With GGA-PBEsol, we obtain for hexagonal FeCo6Ge (space group P-6m2, #187) a net spin moment of 1.3 μB/atom. With GGA-PBEsol, we obtain for rhombohedral Cd5Mg2Se7 (space group R3m, #160) a CBM effective mass of 0.09 m₀. With rVV10, we obtain for rhombohedral COTe (space group R3m, #160) a stiffness matrix element C33 of 43.46 GPa, a stiffness matrix element C44 of 3.54 GPa and a ν (Hill average) of 0.265. Calculations on VNiAs (space group Pnma) (+1% uniaxial strain along [100]) with GGA-PBEsol yield an electronic DOS in a window of about ±0.4 eV centered on the Fermi energy of 0.868 states/eV per atom, a total energy per atom referenced to zero strain of 0.483 meV/atom and a uniaxial stress (tension positive) of 1.444 GPa. Calculations on orthorhombic MgCd2SnO4 (space group Imm2, #44) (pressure: 20 GPa) with PET-MAD-S 1.6 (machine-learned potential) yield a cell volume per atom of 12 Å³ per atom. With GGA-PBEsol, we obtain for trigonal Sn2Pb13Si (space group P3m1, #156) a cell volume per atom of 39 Å³ per atom. With SevenNet-l3i5 (machine-learned potential), we obtain for YRu (space group Pm-3m) a cell volume per atom of 20 Å³ per atom. With GW (G0W0 from r2SCAN), we obtain for tetragonal Pb6CdSe7 (space group I4/mmm, #139) a calculated band-gap energy of 0.9 eV. With r2SCAN+rVV10, we obtain for C2H4N2NiSe4 (space group P21/c) (on the lattice of C2H4N2NiS4) (remark: doubtful) a CBM effective mass of 1.73 m₀. Calculations on monoclinic GaAlBAs3 (space group Cm, #8) (with the lattice vectors of GaAlBP3) with GGA-PBEsol yield a modulus of rigidity (Hill average) of 55.30 GPa, a Hill Young's modulus E_H of 147.4 GPa, a ν (Hill average) of 0.333, a longitudinal wave speed c_L in a polycrystal of 6.390 km/s and a shear sound speed (polycrystalline) of 3.200 km/s. With GGA-PBEsol, we obtain for rhombohedral CrV2MoO6 (space group R3, #146) (biaxial ε_∥ = -2.4%, (0001) plane) a calculated band-gap energy of 0.0 eV. Calculations on tetragonal YSb2 (space group P4/nmm, #129) with GGA-PBEsol yield a mass density of 6.911 g/cm3, a mean nearest-neighbor separation of 3.082 Å, an a of 4.178 Å, a lattice parameter c of 9.150 Å and an average nearest-neighbor distance at the 9-coordinate Y site of 3.181 Å.